formula & system & method & shortest P-O distance (center to ligand) [Å] & longest P-O distance (center to ligand) [Å] & P-Br distance [Å] & smallest Br-P-O angle [degrees] & largest Br-P-O angle [degrees] & O-P-O angle [degrees] \\
\hline
gaseous PO2Br⁺ & doublet, cation of: bromodioxophosphorus & ωB97X-D3(BJ) & 1.431 & 1.521 & 2.072 & 98 & 130 & 133 \\